Formula & Symmetry & Method & Bulk modulus [GPa] \\
\hline
Ge1 La1 Zn3 & Fmm2, no. 42 & r²SCAN & 81 \\
Hf2ZrTaFe8 & P3m1 & SevenNet-0 (machine-learned potential) & 147 \\
Al1 B2 Ga1 N4 & P3m1, no. 156 & GGA-PBEsol & 252 \\
Ba1 Mn1 Ni1 P2 & I$\bar{4}$m2, no. 119 & MACE-MPA-0 (machine-learned potential) & 68 \\
Ru4Co7Ni & P3m1 & MACE-MPA-0 (machine-learned potential) & 217 \\
Ba2 Bi2 S5 & C2/m, no. 12 & GGA-PBEsol & 52 \\
Al2 Mo1 Ta2 W3 & Pm, no. 6 & EAM (force field) & 234 \\
Ag1 In1 Zr2 & P4/mmm, no. 123 & PET-MAD-S 1.6 (machine-learned potential) & 94 \\
BeTlBr3 & C2/m & GGA-PBEsol & 11 \\
Pd1 V1 W1 & P4/nmm, no. 129 & r²SCAN & 223 \\
chalcopyrite CuBS$_{2}$ & - & GGA-PBEsol & 128 \\
Fe3 La2 & P$\bar{3}$m1, no. 164 & GGA-PBEsol & 33 \\
RuIrO4 & I41md & r²SCAN & 293 \\
C4 Nb3 Ta1 Ti1 & Cm, no. 8 & PET-OMat-S (machine-learned potential) & 233 \\
Al2 Cu2 S1 Se2 Te1 & P1, no. 1 & PET-OMat-S (machine-learned potential) & 63 \\
Ge2 Ir1 Mg4 Pd1 & P$\bar{6}$m2, no. 187 & HSE03 & 97 \\
Ag6 O8 S1 Sn1 & I4$_{1}$/amd, no. 141 & MACE-MPA-0 (machine-learned potential) & 54 \\
Ge3 Sr1 Zn4 & P4/mmm, no. 123 & GGA-PBEsol & 67 \\
B1 Co1 Ni2 & P1, no. 1 & PET-OMat-S (machine-learned potential) & 236 \\
Al4 Ni1 Sc2 Si2 & I4/mmm, no. 139 & SevenNet-0 (machine-learned potential) & 107 \\
half-Heusler TiCoAs & F$\bar{4}$3m, no. 216 & r²SCAN & 178 \\
Al5P2As2Sb & Cm & GGA-PBEsol & 73 \\
Ba1 S3 Sc2 & P$\bar{3}$m1, no. 164 & SevenNet-0 (machine-learned potential) & 66 \\
Cr1 Ir5 Zn3 & Imm2, no. 44 & SevenNet-0 (machine-learned potential) & 191 \\
C2 Cd1 N2 S2 & C2/c, no. 15 & r²SCAN & 16 \\
Co1 Hf1 Si1 & I4/mmm, no. 139 & GGA-PBEsol & 186 \\
Ag1 Al2 Au2 La1 & P$\bar{3}$m1, no. 164 & GGA-PBEsol & 100 \\
Fe1 Pd1 Rh1 Zn1 & F$\bar{4}$3m, no. 216 & MACE-MPA-0 (machine-learned potential) & 183 \\
Al1 K1 Se1 Te1 & I2$_{1}$2$_{1}$2$_{1}$, no. 24 & HSE & 22 \\
In5BN3P3 & P3m1 & PET-MAD-S 1.6 (machine-learned potential) & 98 \\
Cd4OSe2S & Pc & SevenNet-l3i5+D3(BJ) (machine-learned potential) & 61 \\
Al2 Co2 Cu3 & R3m, no. 160 & SevenNet-l3i5 (machine-learned potential) & 171 \\